La2InO2 in I4/mmm / r2SCAN / average volume per atom 23.8 Å^3/atom
tetragonal La$_{2}$YTe$_{4}$(112) in I-42d, slab: large / RPBE / RPBE-calculated hydrogen adsorption energy ΔE_H* -0.49 eV
Sc5O7 in C2/m, (10-2) surface / r2SCAN / surface formation energy 1.15 J/m²
monoclinic Bi$_{3}$SbS$_{6}$ in P2$_{1}$/m / r2SCAN+D4 / average volume per atom 25.1 Å^3/atom
Tm2MoAl3 in R-3m / r2SCAN / average volume per atom 19.4 Å^3/atom
Ti3ReRh2 in P4/mmm / r2SCAN / heat of formation -0.77 eV/atom
orthorhombic TaPd$_{5}$(131) in Cmmm / r2SCAN / surface formation energy 1.73 J/m²
rhombohedral Ti$_{8}$C$_{5}$ in R-3m / r2SCAN / Wulff shape elongation 1 / flatness of the equilibrium crystal habit 1.08 / area fraction of the dominant facet family in the Wulff shape 89 % / area-weighted mean surface energy from the Wulff construction 2.15 J/m² / formation energy E$_{f}$ of 5 nm NPs -0.612 eV/atom / sphericity of the Wulff shape 0.84